Calculated properties

* GaSb, (100)-oriented film, ~14 Å thick, outermost Sb replaced by Bi: PBEsol work function 4.19 eV
* Zn3MgSr4 in I4/mmm, #139: HSE06 density of states within about 0.4 eV of the Fermi level 0.629 states/eV per atom
* double perovskite WMnCa2O6, neutral vacancy on the oxygen sublattice (VO) (next to 1 Ca, 1 Mn and 1 W), 40 atoms per supercell: HSE06 (remark: not the ground state) theoretical widest gap near the Fermi level 1.321 eV, theoretical gap between filled and empty levels 1.321 eV, net spin moment of the cell 18 μB, largest spin moment on one atom 4.364 μB
* SnAs in R3m, #160, nanosheet, 1L nanosheet: PBEsol+D3 ionization potential 5.39 eV
* Zn2Pd3O8 in C2/m, #12, (100) surface plane, film 9.4 angstroms in thickness: rMS-RPBEl electron affinity 4.72 eV
* RaLi2SiS4 in I-42m, #121: PBEsol theoretical band gap 2.64 eV
* NbTi4C3N2 in R-3m, #166, neutral vacancy on the niobium sublattice (VNb), 40 atoms per supercell: HSE06 density of states within about 0.4 eV of the Fermi level 0.185 states/eV per atom
* Mg3MnN3 in P-3, neutral Mg interstitial, 42-atom cell: mTASK theoretical gap between filled and empty levels 0.000 eV